Simulation summary

* Cs4Rb2BiSb (space group P-6m2, No. 187): HSE06 calculated band gap 0.50 eV